At the HSE06 level, a Hg-on-Sn substitution (Hg_Sn) in rutile stannic oxide (P42/mnm) (charge 0, spin 1, about D2h symmetry, nucleus: Sn with 6 O at 2.05 to 2.07 Å, 3.75 Å from the atom with the most spin, mean of 4 alike) (remark: the isotropic part lacks core polarization) shows an isotropic ¹¹⁹Sn hyperfine coupling a of 53.3 MHz and an axial ¹¹⁹Sn hyperfine coupling b (A∥ = a + 2b) of -1.57 MHz.